Computed values

r2SCAN+rVV10 run on Ag₃SbO₃ (R3c) finished: magnetic moment = 0.0 μB per atom
r2SCAN+rVV10 run on GeSiN2S (C2) finished: computed band gap = 1.7 eV